DFT results

compound, space group, system, functional, remark, E_vac − EF [eV]
SrZn2Al2(1 0 0) surface, No. 139, 4.2 Å film, DFT-r2SCAN, -, 3.37
GeC, No. 10, "sheet, 3 layers", DFT (LDA), -, 4.62
Ca3InGa, Cmcm, "(001) surface, 7.9 Å film", DFT-PBEsol, -, 3.23
Zr3TaS8, No. 166, "sheet, 2 layers", r2SCAN+D3(BJ), -, 5.35
LaAg4Al2, -, "(100) film, about 10 Å thick (on the ordered crystal's own axes), with Cu for the outermost Ag", DFT-r2SCAN, -, 3.86
Nb2W3Mo4(0001) surface, No. 164, 16.6 Å film, mBEEF, -, 4.08
Mg4YCu2(10-11) surface, No. 166, 8.1 Å film, OFR2, -, 3.63
MgCu5(10-10) surface, No. 155, 5.2 Å film, r2SCAN+rVV10, -, 4.14
TaNiGe, Pnma, "(010) surface, 7.5 Å film", SG4, -, 4.56
Ti3Ir2NiIn2Al, Amm2, "(010) surface, 6.3 Å film", DFT-PBEsol, -, 4.51
SrAg2SbAs(1 0 0) surface, No. 129, 11.5 Å film, DFT-r2SCAN, -, 4.25
WMo2Ru3(11-20) surface, No. 187, 6.9 Å film, DFT-PBEsol, -, 4.26
ScFe4P2, P42/mnm, "(001) surface, 7.0 Å film", DFT-r2SCAN, doubtful, 4.22
Ti2RuAu(1 1 0) surface, No. 123, 6.4 Å film, DFT-r2SCAN, -, 4.32
Ta10W(0 0 1) surface, No. 12, 18.5 Å film, HSE03, -, 3.87
Zr3Au2Zn4, C2/m, "(001) surface, 21.0 Å film", DFT-HSE06, -, 4.18
La2Rh3Ge, P63/mmc, "(10-10) surface, 14.6 Å film", DFT-PBEsol, -, 3.02
FeCoPt(1 1 0) surface, No. 107, 3.8 Å film, HSEsol, "doubtful: the cells may be in different spin or electronic states, so their differences needn't come from the stated change", 4.67
FrRbO4(0 1 0) surface, No. 12, 8.5 Å film, MS0, -, 3.66
Zr3Sn, -, "(001) film, about 10 Å thick, with Al for the outermost Sn", DFT-PBEsol, -, 4.02
Sc4IrCu2Zn, R-3m, "(10-10) surface, 5.3 Å film", r2SCAN+D3(BJ)-ATM, -, 3.42
InSbTe3, No. 10, "sheet, 1 layer", r2SCAN+D3(BJ), doubtful, 5.28
Ti2Nb2CN3, P4/mmm, "(110) surface, 8.6 Å film", DFT-PBEsol, -, 3.17
Au4CuGa(0 1 0) surface, No. 65, 21.7 Å film, vdW-DF-C09, -, 4.86